RS-DDH run on Mo₄Te₅S₃ [Cm] finished: computed band gap = 1.0 eV
MACE-MPA-0 (machine-learned potential) run on Na₂ScTiO₄ [P2/m], biaxially strained by +0.8% in the (001) plane finished: V/N = 12 Å³/atom
hybrid DFT (HSE06) run on BaNiGe2 [Cmcm] finished: enthalpy of formation = -0.4 eV atom⁻¹
DFT (r2SCAN) run on CdGaSbTe [R3m] finished: enthalpy of formation = -0.4 eV atom⁻¹